Formula  Symmetry  System  Theory  Remark  Result
YbCr₂Si₂ (ytterbium chromium silicide)  I4/mmm  -  OFR2  4f moments left out  magnetic moment 0.0 Bohr magnetons per atom
Cr  Im-3m  Cu substituting for Cr, 1 in 32  PBEsol  -  D(E) averaged from about 0.4 eV below to about 0.4 eV above EF 0.779 states/eV per atom
AlGeO₃  P3̄1m  (101̄0) face, 12.6 Å thick film  vdW-DF  -  IP 6.7 eV
SrSn2Se3  P-3m1  -  PBE0-1/3  -  calculated width of the largest electronic gap close to EF 1.600 eV; calculated electronic gap between occupied and empty levels 1.600 eV